| Compound | Case | Method | Remark | Reactive adsorption energy from the gas (negative if exothermic) [eV] |
|---|---|---|---|---|
| AlMe3 adsorbed on dried amorphous SiO2, with strained, exposed Si and 1.4 free OH per nm² | coverage 0.69 per nm², reacted: split into AlC2H6 (on O) and CH3 (on Si), 1 Al-C bond opened | rev-vdW-DF2//r²SCAN+rVV10 | the same calculation in r2SCAN+rVV10 missed its lab check; one small patch, and a learned potential made the glass; counts from the monomer, though the vapour can be largely dimers; the surface is metastable, as it has a lower form; other products may be lower | -3.41 |